Bi2O6Te (space group Aea2), (001) plane strained biaxially by +1.5%, remaining dimensions unchanged by SevenNet-l3i5 (machine-learned potential) -> total energy per atom referenced to zero strain 4.535 meV per atom, average in-plane stress (tensile positive) 3.313 GPa